Simulation summary

DFT-r2SCAN run on TiNb5Ir2 [P-4m2] finished: ρ(300 K) = 23.0 uOhm cm
DFT-r2SCAN run on NaMnP [P4/nmm, tetragonal] finished: average vibrational frequency of the sodium atoms = 156 cm⁻¹, average vibrational frequency of the manganese atoms = 183 cm⁻¹, average vibrational frequency of the phosphorus atoms = 245 cm⁻¹
DFT-r2SCAN run on K2Pd(CN)4 [P2_1/c, monoclinic] finished: frequency of the strongest IR mode = 2171 cm⁻¹, intensity of the strongest infrared line = 235 km/mol, total IR intensity = 1188 km/mol, ωLO,max = 2187 cm⁻¹
DFT-r2SCAN run on Ba7Ti(BO3)6 [R-3, rhombohedral], temperature: 300 K finished: median phonon mean free path for heat conduction = 19 nm, median group velocity of heat-carrying phonons = 2.1 km/s, median heat-carrier lifetime = 6.7 ps
HSE06 + SOC run on Ba3Te2S [P-3m1, trigonal], holes finished: maximum power factor per unit relaxation time (PF/τ) for Seebeck magnitudes ≥ 100 μV/K at 600 K = 10 ×10¹⁰ W/(m K² s)
DFT-r2SCAN run on monoclinic Pt3Si finished: rms vibrational amplitude of platinum along a single axis at T = 298 K = 0.073 angstrom, rms vibrational amplitude of silicon along a single axis at T = 298 K = 0.082 angstrom
r²SCAN+rVV10 run on HgIn4Te3 [P2/c, monoclinic] finished: cell volume per atom = 29.2 Å³ per atom
r²SCAN+rVV10 and r²SCAN run on brushite (CaHPO4·2H2O) (remark: signs depend on the cell's orientation) finished: piezoelectric stress coefficient e31 = 0.00 C m⁻², piezoelectric stress coefficient e32 = -0.16 C m⁻², piezoelectric stress coefficient e33 = -0.37 C m⁻², piezoelectric stress coefficient e35 = 0.17 C m⁻²
HSE06 + SOC run on PtS [P4_2/mmc, tetragonal] finished: intrinsic charge-carrier density (ni, 900 K) = 1.2e+16 per cm³
r²SCAN+rVV10 run on Ba2Zn2Sb2O [P6_3/mmc, hexagonal], temperature: 300 K finished: κL = 3.3 W/m-K, isotopically pure lattice thermal conductivity = 3.4 W/m-K, lattice thermal conductivity at a grain size of 100 nm = 2.4 W/m-K, lattice thermal diffusivity (D_lat) = 2.2 mm²/s, CV = 1.51 MJ/(m³ K), mode-heat-capacity-weighted average anharmonic linewidth as a percentage of frequency = 1.6
r²SCAN+rVV10 run on hexagonal W2N3 finished: cell volume per atom = 11.1 Å³ per atom
HSE06 + SOC run on Mg6ZrO8 [Fm-3m], electrons finished: largest ratio of power factor to scattering time at 300 K = 5.4 ×10¹⁰ W/(m K² s), largest ratio of power factor to scattering time at 600 K = 13 ×10¹⁰ W/(m K² s), largest ratio of power factor to scattering time at 900 K = 19 ×10¹⁰ W/(m K² s)
DFT-HSE06 run on TlTmSe2 [R-3m, rhombohedral], electrons finished: S at carrier concentration 1e+18 cm⁻³ and T = 300 K = -588 μV/K, S at carrier concentration 1e+19 cm⁻³ and T = 300 K = -390 μV/K, S at carrier concentration 1e+20 cm⁻³ and T = 300 K = -196 μV/K, S at carrier concentration 1e+21 cm⁻³ and T = 300 K = -52 μV/K
PBEsol + SOC run on PtAg7 [Fm-3m, cubic] finished: plasma energy ħω_p = 6.0 eV, rms electron speed at EF = 1.00 ×10⁶ m/s, electron–phonon coupling-weighted log-average phonon energy ħω_log = 12 meV, ħω̄_2 = 14 meV, electron-phonon coupling constant λ times mean square phonon energy = 19 meV², phonon energy at 50% of the integrated e-ph coupling strength λ = 13 meV
DFT-r2SCAN run on NaCuO2 [C2/m, monoclinic], temperature: 600 K finished: median vg of heat-carrying phonons along the κ_max direction = 4.4 km/s, median τ of heat-carrying phonons along the κ_max direction = 1.8 ps
r²SCAN+U run on Mg14CoVO16 [P4/mmm, tetragonal] finished: u_rms,∥c(O, 298 K) = 0.063 angstrom, rms displacement of O perpendicular to c at 298 K = 0.063 angstrom